Simulation summary

gaseous TiMe3, name: trimethyltitanium | PBE0-D3(BJ)//ωB97X-D3(BJ) (remark: not checked against measurements; a ground state's spin is unsure) | EA (adiabatic): 0.47 eV | vertical photodetachment energy of the anion: 0.80 eV
gaseous P(SiH3)3, name: tris(silyl)phosphine | ωB97M-V//ωB97X-D3(BJ) (remark: not checked against measurements; the ion is at best metastable) | EA (adiabatic): -0.12 eV | vertical photodetachment energy of the anion: 1.45 eV